* HfO2 with an interfacial layer of SiO2 on Si0.5Ge0.5(001) strained to match silicon, model's 3 O atoms bonded to two Hf and one Si in the amorphous SiO2 on the channel's lower face in a stack: PBEsol on HSE06 geometries (remark: atoms' shifts narrowly missed their lab check; one small model of the interface; the alloy is an ordered stand-in; includes this model's interface dipole) mean initial-state O 1s binding-energy shift (relative to the mean line inside the amorphous SiO2 on the channel's upper face) 0.25 eV, lowest initial-state O 1s binding-energy shift (relative to the mean line inside the amorphous SiO2 on the channel's upper face) 0.09 eV, highest initial-state O 1s binding-energy shift (relative to the mean line inside the amorphous SiO2 on the channel's upper face) 0.42 eV
* a-InZnO (In:Zn = 1:2), 15 O atoms (those within 4 Å of the defect) at an O vacancy holding one H (charge -1; as H on metal; the missing O was bonded to 2 In and 2 Zn; nearest metals In at 1.9 Å, Zn at 2.1 Å, Zn at 2.1 Å, In at 2.2 Å and Zn at 3.5 Å): r2SCAN (remark: not checked against measurements; a learned potential made the glass; it may ionize in a larger cell; metals trap two of the electrons, and in HSE06 such forms are almost never as stable as charge +1; without the cell's charged background, about 0.2 eV higher per unit of positive charge) mean initial-state O 1s binding-energy shift (relative to the same atoms without the defect) -0.01 eV